According to r2SCAN+rVV10, a free-standing (100) film of 6 cation layers cut from non-polar orthorhombic (Pbcn) HfO2 (indexed on a 4.9 × 5.7 × 5.2 Å cell, in-plane lattice relaxed, with areas as cut, bare) (remark: this method missed its lab check) has a change from the bulk in the spacing between cation layers 1 and 2 (counted from the surface, mean of both faces) of -2.7 %, a change from the bulk in the spacing between cation layers 2 and 3 (counted from the surface, mean of both faces) of -2.4 % and a change from the bulk in the spacing between cation layers 3 and 4 (counted from the surface, mean of both faces) of -2.4 %. At the DFT-r2SCAN level, Co guest atoms at the symmetric (10-12)[1-210] tilt boundary of hcp Ru (replacing Ru, 2.92 solute atoms per nm²) shows a shortest Co-Ru distance of 2.48 Å, a Bader charge of the Co solute of 0.16 e and an expansion normal to the boundary, relative to the clean one of -0.10 Å. According to HSE06-D3(BJ)//r2SCAN+rVV10, the reaction HfBr3* + F* + HBr(g) → HfBr4* + HF(g) at a top Hf atom (originally bonded to 6 F) on (100)-oriented HfF4 surface (surface area of 1.52 nm² per cell) (remark: not checked against measurements; a state may be metastable) has a reaction energy of the ligand's uptake of 0.82 eV. According to ωB97M-V//ωB97X-D3(BJ), the gas-phase silylation Cu(Me-amd) + Si2H6 → Cu(SiH3) + SiH3N(C(CH3)(NCH3))(CH3) (Me-amd: N,N'-dimethylacetamidinate) (remark: not checked against measurements) has a reaction enthalpy at 298 K of -66.3 kJ/mol, a Gibbs energy of reaction at 100 °C and 1 bar of -63.9 kJ/mol, a Gibbs energy of reaction at 200 °C and 1 bar of -62.9 kJ/mol, a Gibbs energy of reaction at 300 °C and 1 bar of -61.8 kJ/mol and a Gibbs energy of reaction at 400 °C and 1 bar of -60.7 kJ/mol. At the rev-vdW-DF2 level, the elementary step *HCl → *Cl + *H on the Si-terminated tetragonal MoSi2(112) surface shows a Cl-H distance in the transition state (breaking bond) of 1.47 Å, a magnitude of the transition state's imaginary frequency (rigid slab) of 286 cm-1, a net Bader charge on the adsorbate in the transition state of -0.22 e and a zero-point correction to the forward barrier of -0.07 eV. At the r2SCAN on r2SCAN+rVV10 geometries level, Al_Hf–V_O complex at the 180° (010) domain wall in orthorhombic Pca2_1 Hf0.5Zr0.5O2 (tetragonal pattern: kept, polar layers: in register, cation order: alternating planes along c, defect charge: +1, positions in nonpolar parent cell: (0, 0, 0) and (0.25, -0.25, 0.25), O site coordination: 3, wall area per defect: 53 Å², wall motion path: O stays in its cation tetrahedron) (remark: not checked against measurements; the defect partly reverses its neighbours; the wall slides freely from some places; only estimated from the clean wall's barrier; uncorrected for its images' field, which can attract the wall) shows a highest overall climb for the wall to pass the defect (easier direction) of 0.440 eV and a highest overall climb for the wall to pass the defect (harder direction) of 1.050 eV. According to DFT-r2SCAN, an O atom (bonded to 4 In at 2.09 to 2.33 Å) in am-In2O3 (defect-free quenched configuration #1) (remark: such values missed their lab check; a learned potential made the glass) has a quadrupole coupling C_Q of ¹⁷O of 1.21 MHz and a field-gradient asymmetry η of 0.62. According to r2SCAN on HSE06 geometries, a substitutional C impurity at the O site (C_O) in ordered Hf0.5Zr0.5O2 [Pc] (polar orthorhombic phase, Hf and Zr in alternate (001) planes, charge +1, spin 1/2, on the O site with 2 Hf and 2 Zr at a mean 2.19 Å, about C1 symmetry, nucleus: O with 2 Zr at 2.04 to 2.27 Å and 1 Hf at 2.08 Å, 2.57 Å from the atom with the most spin) (remark: this charge is never the stable one; in a test radical the isotropic part was over 25% off the all-electron value) has an isotropic ¹⁷O hyperfine coupling a of -21.5 MHz and an axial ¹⁷O hyperfine coupling b (A∥ = a + 2b) of -6.39 MHz. At the ωB97M-V//r2SCAN+rVV10 level, HF(ads) on Si0.5Ge0.5(100)-(2×1)-H, with two H per dimer, one on each atom (undissociated, 0.82 molecules/nm²) (remark: not checked against measurements; one random arrangement of the alloy) shows an adsorption energy (negative if bound) of -0.21 eV. At the r2SCAN-D4//ωB97X-D3(BJ) level, the reaction C2F5COF(g) → CF3CFCFO(g) + F(g) (parent molecule: pentafluoropropionyl fluoride) (remark: not checked against measurements) shows a bond dissociation energy at 0 K of 4.39 eV. According to DFT-r2SCAN, Al on Si's site next to As on Si's site in alpha-quartz SiO2 [P3221] (charge 0, C1 symmetry, atom: the defect's Al, with 4 O as neighbours) has an on-site force constant (stiffest axis, with all other atoms held) of 34.8 eV/Å², an on-site force constant (middle axis, with all other atoms held) of 34.5 eV/Å² and an on-site force constant (softest axis, with all other atoms held) of 23.2 eV/Å². At the r2SCAN+rVV10 level, the etch step (*Ge)2(*GeH)SiH + HCl(g) → (*Ge)(*GeH)SiHCl + *GeH (HCl breaking the Si-Ge back bond; Ge in place of three of the site's Si neighbours) on Si(100)-(2×1) surface with every surface dimer terminated by one H per atom (surface area of 1.18 nm² per cell) (remark: not checked against measurements) shows an adsorption energy before reaction (negative if bound) of -0.17 eV and a reaction energy (from the separated reactants to the product, at the best site found) of -0.12 eV. At the HSE06 + transition-state theory with a kT/h prefactor level, a Si dangling bond back-bonded to three O atoms near the interface of SiO2 on the polar (0001) and (000-1) faces of 4H-SiC (4.6 Å into the amorphous SiO2 from interface 1, the Si face, (0001), of 4H-SiC against SiO2, total charge 0, reaction: Si• + HF → Si-F + H) (remark: one path at one site in one model; the released atom ends up bonded, not free; an end point may not be fully relaxed; more than one step, with one saddle converged; not checked against measurements) shows a log10 of the zero-point-corrected reverse rate per second (at 125 °C) of -37.0 and a log10 of the zero-point-corrected reverse rate per second (at 400 °C) of -16.4. At the r2SCAN+rVV10 level, Hf0.25Zr0.75O2:Ge (Pca2₁, Ge on 6.25% of cation sites) (zero stress, single Zr23Hf7Ge2O64 SQS, single domain, axis 1 ∥ long axis, axis 3 ∥ P (fluorite reference)) (remark: not checked against measurements) shows an elastic constant C44 of 81 GPa, an elastic constant C55 of 66 GPa and an elastic constant C66 of 105 GPa. According to rev-vdW-DF2, a single Zn-for-Ir substitution in the uppermost atomic plane of Ir(111) (remark: this method missed its lab check on pure metals) has a substitution energy (Zn taken from solid Zn, Ir returned to solid Ir) of -0.77 eV and a segregation energy (from the like site 4.4 Å deep, negative if this site is favored) of -0.96 eV. According to r2SCAN on HSE06 geometries, the Si self-interstitial (Si_i) in 4H-carborundum (4H polytype, charge +3, spin 1/2, about C3v symmetry, nucleus: C with 4 Si at 1.87 to 1.90 Å, 4.7 Å from the atom with the most spin, mean of 3 alike) (remark: this charge is never the stable one) has a net spin on the atom (in its Voronoi cell) of 0.008 electrons. According to optB88-vdW//rev-vdW-DF2, the reaction CCHC(O)CHCC* → CCCHCO* + CHC* on Mo(110) (remark: the same calculation in rev-vdW-DF2 missed its lab check) has an activation barrier from the adsorbed reactant of 1.12 eV. According to PBE0-D3(BJ)//ωB97X-D3(BJ), dissociative electron capture by gaseous ZrH2Cl to give ZrHCl⁻ and atomic hydrogen (remark: not checked against measurements; a structure keeps a stray imaginary mode) has a thermochemical threshold energy at 0 K of 2.05 eV. According to harmonic transition-state theory on RPBE//rev-vdW-DF2, the reaction CFO* → CF* + O* on Rh(111) has a log10 of the forward rate constant in s⁻¹ (200 °C) of -5.0, a log10 of the forward rate constant in s⁻¹ (300 °C) of -2.0, a log10 of the forward rate constant in s⁻¹ (400 °C) of 0.2 and a log10 of the backward rate constant in s⁻¹ (300 °C, per site at unit coverages) of -2.3. According to DFT-r2SCAN, an O atom (bonded to 3 In and 1 Zn at 2.00 to 2.17 Å) in low-density amorphous InGaZnO4 (5.53 g/cm³) (defect-free quenched configuration #1) (remark: such values missed their lab check; a learned potential made the glass; the sign means little, as η is near 1) has a quadrupole coupling C_Q of ¹⁷O of -1.72 MHz and a field-gradient asymmetry η of 0.94. According to r2SCAN+rVV10, the reaction Ru(EtCp)2 → C14H17Ru* + H* (by C-H scission; Ru(EtCp)2 = bis(ethylcyclopentadienyl)ruthenium) at a full inhibitor layer of hexanethiol (bound by HexSH → C6H13S* + ½ H2; 6.1 per nm²) on bare copper(111) (A = 1.48 nm² per cell) (remark: not checked against measurements; a surface atom is drawn up, over an unknown barrier; from a constrained structure, not a true saddle) has a transition-state energy (relative to the separated reactants) of 5.73 eV, an activation barrier (from the adsorbed state) of 6.19 eV and a shift of the transition-state energy by the inhibitor (inhibited less uninhibited surface, each at its best site) of 5.77 eV. According to transition-state theory on r2SCAN+rVV10, one HF molecule in hydrogenated amorphous silicon carbide (SiC:H) with 42% H (modelled as Si40C44H60) (at one cell's bottleneck, in a ring of 12 Si and 12 C atoms, centred 1.52 Å from the nearest atom of the undisturbed glass, closest contact H to H 1.15 Å) (remark: not checked against measurements; the glass is a bond-switching model; uncertain by an order of magnitude or more; a real film may be far more permeable) has a log10 of the permeability in mol/(m s Pa) (that cell's, dilute gas, 200 °C) of -23.3 and a log10 of the permeability in mol/(m s Pa) (that cell's, dilute gas, 400 °C) of -20.9. At the r2SCAN+rVV10 level, a sliding vdW heterobilayer (top layer PtSe2, bottom layer SnS2, 0° twist, initial stacking AbC AbC, final stacking AbC BcA) (stacking written from the bottom layer up, anion sites capitalized, lattice mismatch fully accommodated by strain) (remark: not checked against measurements) shows a lattice constant of 3.671 Å, a biaxial strain of the SnS2 layer of 0.45 %, a biaxial strain of the PtSe2 layer of -0.43 %, a change in the electrostatic potential step (vacuum above minus below) of 81.5 mV, a switchable 2D polarization (half the magnitude of the change in the vertical dipole per area) of 0.361 pC/m and an interlayer binding energy (in AbC BcA stacking) of 17.52 meV/Å². At the ωB97X-D3(BJ) level, gaseous Si(O)MeCl⁺ (doublet, cation of: chloro(methyl)oxosilicon) shows a Hirshfeld spin population on the methyl ligand of 0.02 and a Hirshfeld spin population on the Cl atom of 0.03. According to ωB97X-D3(BJ), the initial complex formed between InCl3 and HCOOH in the gas phase before protolytic cleavage to In(HCOO)Cl2 and HCl (singlet spin state) has an entropy at 298 K and 1 bar relative to the separated reactants of -154.5 J/(mol K) and a total Hirshfeld charge on the first reactant's atoms of -0.16 e. According to PBE0-D3(BJ)//ωB97X-D3(BJ), the gas-phase DEA pathway of Co(CO)2(NO)(PH3) with Co(CO)2(PH3)⁻ as the ionic fragment and NO as the neutral fragment (remark: not checked against measurements; the double hybrid and the other functionals disagree) has a thermochemical threshold energy at 0 K of 1.02 eV. At the B2GP-PLYP-D3(BJ)//ωB97X-D3(BJ) level, the gas-phase dissociative electron attachment e⁻ + Nb(NtBu)(OH) → Nb(NtBu) + OH⁻ (remark: not checked against measurements; a ground state's spin is unsure) shows a thermochemical threshold energy at 0 K of 3.15 eV. At the r2SCAN ΔSCF on r2SCAN+rVV10 geometries level, a C atom (bonded to 2 O, and to N of the surface) of intact adsorbed CO2 on clean AlN(10-10) (adsorbed at a surface density of 1.08 × 10¹⁴ per cm²) (remark: its lab check passed, but had no case like this; less sure, as electrons probably drifted into a level that the hole pulls down) shows a core-level C 1s binding energy (from the vacuum level of the adsorbate-free surface, calibrated to one measured line) of 294.20 eV. At the r2SCAN+rVV10//rev-vdW-DF2 level, CHCHC adsorbed on Ni/Si-terminated NiSi(111) (remark: the same calculation in rev-vdW-DF2 missed its lab check) shows a formation energy (against CH4(g) and H2(g)) of 3.61 eV. At the HSE06 on r2SCAN geometries level, In-doped ZnO (P63mc, 2.08% of Zn sites substituted, 8.8×10²⁰ cm⁻³) (neutral dopants in a periodic supercell, undoped r2SCAN lattice parameters, without SOC) (remark: not checked against measurements) shows a Fermi level above the conduction band edge of 1.008 eV. At the r2SCAN+rVV10 on r2SCAN geometries level, an interstitial In atom in amorphous hydrogenated silicon carbonitride, a-SiCN:H, containing 39 at.% H (ε_F = E_g/2, referenced to the VBM) (remark: not checked against measurements; the glass is a bond-switching model) shows a most stable charge state of 1 e. According to r2SCAN+rVV10, a β-Ga2O3 film (C2/m phase, (001) orientation, free-standing, 6 cation layers) (indexed on a 12.2 × 3.0 × 5.8 Å cell, 2×1 cell, with 1 × (O replaced by 2 F) on each face per 37 Å² cell) (remark: not checked against measurements) has a mean bond length of F bound to 2 cations (at the surface) of 1.95 Å, a mean Bader charge of F bound to 2 cations (at the surface) of -0.75 e, a mean bond length of O bound to 2 cations (at the surface) of 1.84 Å, a mean Bader charge of O bound to 2 cations (at the surface) of -1.15 e, a mean bond length of O bound to 3 cations (at the surface) of 1.91 Å and a mean Bader charge of O bound to 3 cations (at the surface) of -1.28 e.